Computed values

Within GGA-PBEsol, CsKPbF6 (P3m1, No. 156) (remark: doubtful: the cell and its end members may not have kept one structure) is found to have a formation energy referenced to the P-3m1 phases of Cs2PbF6 and K2PbF6 of 11.64 meV atom⁻¹.